Computed values

Task: estimate the DFT (r2SCAN) result for Ta2O5 (tantalum(V) oxide) [#65] (remark: doubtful: two programs disagree under PBEsol).
Answer: static dielectric constant 269.1
In experiments on Ta2O5 (amorphous), the static permittivity is 25.

Q: What does DFT (r2SCAN) give for Mg2PbS3 (magnesium lead sulfide) [#164] (-1% biaxial strain parallel to (0001))?
A: The energy relative to the unstrained cell is 1.779 meV/atom and the mean in-plane stress, positive in tension is -1.358 GPa.

Q: What does MACE-MPA-0 (machine-learned potential) give for BeZnSe2 (beryllium zinc selenide) [#33] (pressurized to 6 GPa)?
A: The volume is 19.1 Å³/atom.

Task: estimate the hybrid DFT (HSE06) result for ordered Sr0.25Ca0.75O2 [#3].
Answer: mean distance from Sr to its 8 nearest neighbours 2.510 Å and mean distance from Ca to its 8 nearest neighbours 2.420 Å

Q: What does DFT (PBEsol) give for the Mg-Sc compound Mg5Sc3 [#139]?
A: The elastic constant C33 is 59.85 GPa, the elastic constant C44 is 52.10 GPa, the Poisson's ratio (Hill average) is 0.262, the longitudinal speed of sound in a polycrystal is 5.960 km/s, the transverse speed of sound in a polycrystal is 3.386 km/s and the elastic Debye temperature is 397.6 K.

Q: What does DFT (r2SCAN) give for YGa3N4 (yttrium gallium nitride) [#25] (with the lattice vectors of InGa3N4)?
A: The lowest optical phonon at the zone centre (negative if imaginary) is 102.5 cm⁻¹, the mean electronic relative permittivity is 5.978 and the long-wavelength refractive index (mean over directions) is 2.445.

Task: estimate the DFT (PBEsol) result for KGaSiSeS3 [P1].
Answer: electron effective mass 0.48 m_e

Task: estimate the rVV10 result for BaBi2Te4 (barium bismuth telluride) [#166] (remark: without LO-TO splitting).
Answer: highest zone-center phonon 132 cm-1